DFT results

rev-vdW-DF2 predicts that an ordered monolayer of the carboxylic acid C5H10O2 (R-COOH → RCOO* + ½ H2, R = butyl) on adsorbate-free Ru(10-10) surface (remark: not checked against measurements; a small difference, which magnifies errors) has a reaction energy per added molecule (on going from 3.49 to 4.36 per nm², negative if favourable) of -2.2 eV.